Crystal; Symmetry; System; Theory; Remark; Substitution energy [eV]
Mg4IrZn; I4/m; substitutional Ag on the Ir site, 1 of 10 replaced; PBEsol; doubtful; 0.8
TaW; P4/nmm; Nb substituting for Ta, 1 in 16; PET-OMat-S (machine-learned potential); -; 0.1
Sb4Te3; C2/m; I substituting for Te (site 2 of 3), 1 in 18; LDA; doubtful: it includes the strain energy of another functional's geometry; -0.3
BaPd3Ge; Imma; substitutional Ag on the Pd site (site 2 of 2), 1 of 18 replaced; HSE06; -; 1.0
cubic titanium trialuminide; -; substitutional Sn on the Al site, 1 of 24 replaced; MS-PBEl; doubtful: it includes the strain energy of another functional's geometry; 0.9
Ba4SrIn6; P-6m2; Al substituting for In (10-fold site), 1 in 18; PBEsol; -; 0.5
CsSbF4; C2; Cl substituting for F (1-fold site), 1 in 16; HSE06; -; 2.0
BaZn6Si2; P4/mmm; Ag substituting for Zn (12-fold site), 1 in 24; r2SCAN+D4; -; -0.4
palmierite-type strontium orthovanadate; -; substitutional Mo on the vanadium site, 1 of 4 replaced; PBEsol; -; 3.1
Chevrel-phase Mo3Te4; -; substitutional vanadium on the Mo site, 1 of 12 replaced; MACE-MPA-0 (machine-learned potential); -; -0.2
Nb3Mo3PtAl; R3; substitutional Zn on the Al site, 1 of 4 replaced; r²SCAN; -; 0.9
Ge8S3Se5; Pm; substitutional Sb on the S site (site 2 of 3), 1 of 6 replaced; SOGGA; doubtful: it includes the strain energy of another functional's geometry; 1.1
Bi4As2S3; P-3m1; substitutional Te on the S site (3-fold site), 1 of 12 replaced; r²SCAN; doubtful: it includes the strain energy of another functional's geometry; 0.2
Ti2Co3Ni; R-3m; substitutional Sc on the Ti site, 1 of 8 replaced; PBEsol; -; -0.1
CaMg3C4O12; R32; substitutional S on the O site (site 2 of 3), 1 of 24 replaced; PBEsol; -; 4.2
Sc2Sn3Bi; I4_1/amd; substitutional Zn on the Sn site (next to 2 Bi, 6 Sc and 4 Sn), 1 of 12 replaced; r²SCAN; -; 0.4